Formula  Case  Theory  Remark  Dipole change Δμ per cell along the outward surface normal (TS minus starting surface) [e Å]  Hirshfeld charge at the saddle point on the Si atom taking part in the reaction [e]  Hirshfeld charge at the saddle point on the Ge atom taking part in the reaction [e]  Hirshfeld charge at the saddle point on the Cl atom taking part in the reaction [e]  Hirshfeld charge at the saddle point on the H atom taking part in the reaction [e]  Δμ_⊥ per cell (initial surface → adsorbed products, outward positive) [e Å]
dimerized Si0.5Ge0.5(100)-(2×1) with all dimer atoms singly capped by chlorine  etch step (*Ge)(*Si)GeCl2 + HCl(g) → (*Ge)GeCl3 + *SiH (HCl breaking the Ge-Si back bond; once the site has reacted with 1 HCl), at the Ge initially bonded to Cl at 2.17 and 2.18 Å, Si at 2.41 Å and Ge at 2.45 Å, breaking its 2.41 Å bond, 1.22 nm² cell  r2SCAN+rVV10  includes the strain of a crowded layer; one random arrangement of the alloy  0.05  -0.04  0.26  0.00  0.00  -0.01